First-principles data

Bi(0001) on YVO4(100) (zircon structure) by r2SCAN+rVV10 with HSE06 band edges → electron barrier height 0.331 eV